Simulation summary

crystal  symmetry  method  remark  alloy formation enthalpy from the Cm parent compounds CdZn$_3$S$_3$Se and CdHg$_3$S$_3$Se [meV per atom]
Hg$_5$ZnCd$_2$S$_6$Se$_2$  P1  DFT-r2SCAN  doubtful: it includes the strain energy of another functional's geometry  6.154